formula, space group, system, theory, remark, result
gas-phase dissociation GaCl3(AsH3)⁺ (in loosely held pieces) → GaCl3 + AsH3⁺, -, -, ωB97M-V//ωB97X-D3(BJ), not checked against measurements; DFT may falsely share the charge between the ion's pieces, dissociation energy at 0 K 0.63 eV
"detachment of CH₃C(CH)C(CH₂)CH₃ from the Ru adatom of Ru(CH₃C(CH)C(CH₂)CH₃)* on Ru(0001), with CH₃C(CH)C(CH₂)CH₃ remaining on the surface", -, -, rev-vdW-DF2, this method puts whole depositions too far uphill, reaction energy (each species adsorbed separately) -0.36 eV
polar orthorhombic (Pca21) Hf0.5Zr0.5O2 with uncompensated vacancies on 1.56% of the O sites, -, "(001) film at +2% biaxial strain, one quasi-random Hf16Zr16O63 cell, single domain, axis 1 the long one and 3 along the polarization as counted from fluorite", r²SCAN, not checked against measurements, elastic constant C44 85 GPa; elastic constant C55 66 GPa; elastic constant C66 103 GPa
polar orthorhombic (Pca21) Hf0.5Zr0.5O2 with Al on 12.5% of the cation sites and F on 6.25% of the anion sites, -, "stress-free, one quasi-random Hf14Zr14Al4O60F4 cell, uniform polarization reversal with oxygen crossing the cation planes, through Pbcm", r2SCAN+rVV10, not checked against measurements; a more distorted form of the stress-free polar phase is lower, "switching barrier 158.8 meV per formula unit; energy of the reversed state relative to the start, with the dopants left in place 17.9 meV per formula unit; spontaneous polarization (half the charge switched along c) 80.9 μC/cm²"
H/Si(100)-(2×1) at one H per dimer atom, -, "inhibitor layer of ethanol (bound by EtOH → C2H5O* + H*, opening a bond of the surface), 1.18 nm² supercell", rev-vdW-DF2//r2SCAN+rVV10, r2SCAN+rVV10 missed its lab check on layers' densities and losses; this layer may not form, saturation coverage (until sites run out or further molecules gain over 0.5 eV less than the first) 3.4 molecules per nm²
Ti(CH3) adsorbed on Si-terminated C49-TiSi2(021) (axes a < c < b), -, -, rev-vdW-DF2, this method missed its lab check, "formation energy (against Ti(s), CH4(g) and H2(g)) -0.37 eV"
"Ti-doped t-Hf₀.₅Zr₀.₅O₂ (P42/nmc, 6.25% Ti on cation sites)", -, "in-plane cell vectors of the polar phase's (111) plane scaled by 0% biaxial strain, own orientation of lowest energy, one special quasi-random Hf₁₅Zr₁₅Ti₂O₆₄ cell", r2SCAN+rVV10, -, effective coordination number of Ti 4.5; mean bond length of Ti 1.901 Å; effective coordination number of Hf 6.3; mean bond length of Hf 2.120 Å; effective coordination number of Zr 6.7; mean bond length of Zr 2.151 Å
gas-phase dissociation TeH(NMe2) → Te(NMe2) + H, -, -, PBE0-D3(BJ)//ωB97X-D3(BJ), not checked against measurements, bond dissociation energy at 0 K 2.41 eV
tetragonal P42/nmc HfO₂ with Mg substituting 3.12% of the cation sites and charge-compensating vacancies on 1.56% of the O sites, -, "in-plane cell vectors of the polar phase's (001) plane scaled by +1% biaxial strain, own orientation of lowest energy, one special quasi-random Hf₃₁MgO₆₃ cell", LDA, "not checked against measurements; the tetragonal cell is distorted, and is tetragonal only on average", mean optical permittivity 5.05
a-Ta₃N₅, -, "reaction Ta-N + H2O → Ta-OH + H-N of one molecule with one Ta-N bond, at one 1.93 Å bond picked for a low transition state and for a low product, with the attacked Ta bonded to 6 N, and the leaving N to 2 Ta at an angle of 145° to the bond, in the product", r2SCAN+rVV10, a learned potential made the glass; other bonds change too; the attacked bond doesn't fully break, Bader charge of the attacked Ta 2.64 e; Bader charge of the leaving N -1.39 e; Bader charge of the molecule's O -1.31 e; Bader charge of the transferred H 0.41 e
CH2 adsorbed on Ir(111), -, -, rev-vdW-DF2, "some starts fell apart, so it may be short-lived", shortest bond from adsorbate C to surface Ir 2.07 Å; C-H bond length within the adsorbate 1.10 Å
3C-SiC, F-43m, "point defect Siᵢ, most stable configuration of each charge state", HSE, not checked against measurements, "isotropic principal value of the elastic dipole (positive if it expands the crystal) (charge +4, Fermi level at the valence band top) 13.7 eV"
gas-phase dissociation BuPO3H2 → nBu + PO(OH)2, -, parent molecule: butylphosphonic acid, CCSD(T)//ωB97X-D3(BJ), not checked against measurements, bond dissociation energy at 0 K 3.96 eV
neutral Ti atom interacting with a neutral Kr atom in vacuum, -, "lowest electronic state found, head-on collision, vs. center-of-mass energy", scalar-relativistic CCSD(T), not checked against measurements, distance of closest approach (at 1000 eV) 0.554 Å
hexagonal B3 Re7, P6₃mc, relaxed using the r2SCAN functional, HSE06 + Boltzmann transport with a constant mean free path, not checked against measurements, "transverse orbital magnetoresistance Δρ/ρ (averaged over three axes, with field times mean free path at 100 T nm) 1.9 %; transverse orbital magnetoresistance Δρ/ρ (averaged over three axes, with field times mean free path at 1000 T nm) 47 %; longitudinal orbital magnetoresistance Δρ/ρ (averaged over three axes, with field times mean free path at 100 T nm) 0.63 %; longitudinal orbital magnetoresistance Δρ/ρ (averaged over three axes, with field times mean free path at 1000 T nm) 13 %"
clean α-Al₂O₃(0001) surface, -, "ordered monolayer of the carboxylic acid C13H23F3O2 (R-COOH → RCOO* + H*, R = 12,12,12-trifluorododecyl, H* on a surface anion)", BEEF-vdW on rev-vdW-DF2 geometries, "not checked against measurements; a small difference, which magnifies errors; at one density or more, includes a rearrangement of the surface; at one density or more, a surface atom has sunk, which raises the work function, and another form may be as low", "reaction energy per added molecule (on going from 3.41 to 3.83 per nm², negative if favourable) -2.6 eV"